amorphous In-Ga-Zn-O (In:Ga:Zn = 10:1:1), O atom (of those within 4 Å) whose 1s level changes most at an O vacancy (charge 0) by LAK with a full core hole on r2SCAN geometries (remark: such values missed their lab check; a learned potential made the glass; some sites may ionize in a larger cell; some sites aren't minima in HSE06; some sites include a lasting rearrangement of the glass) => O K-edge XAS centroid shift std. dev. (1σ, 26 sites) 0.24 eV, average shift in the center of gravity of the O K-edge absorption relative to the same atom without the defect (4 sites with 2 In and 1 Ga nearest neighbors) 0.04 eV, per-atom defect-induced shift of the O K-edge centroid, averaged over the 6 O sites coordinated by 3 In -0.10 eV, per-atom defect-induced shift of the O K-edge centroid, averaged over the 8 O sites coordinated by 4 In -0.17 eV